- SnF₄(001), top Sn atom (originally bonded to 6 F) carrying 3 acnac (the surface has 3 F fewer; acnac = 4-iminopent-2-en-2-olate), 1.65 nm² surface cell: r2SCAN+rVV10 (remark: a state may be metastable) Bader charge of the Sn atom 2.54 e, total Bader charge of the ligands -1.24 e, outward displacement of the Sn atom 2.86 Å, length of the Sn atom's shortest bond to the surface 2.11 Å, number of the Sn atom's remaining bonds to the surface 1